DFT results

[DFT-PBEsol] Ge2ZrTiO6 (R3m), +2.4% uniaxial strain along [0001]: cell length a = 5.606 Å, cell parameter along the c axis = 14.60 Å, ρ_calc = 4.767 g/cm3, average distance from each atom to its closest neighbor = 1.943 Å, min. Zr–1NN distance = 1.983 Å, distance from zirconium to the furthest atom in its first coordination sphere = 2.248 Å
[rVV10] PtOSe (P3m1): volume per atom = 15.8 Å3/atom
[PET-OMat-S (machine-learned potential)] ZrSiGe2 (P3m1): min. optical phonon freq. at Γ (imag. as negative) = 47.07 cm⁻¹
[GLLB-SC] Cd5S2Se2Te (Imm2): calculated E_gap = 1.06 eV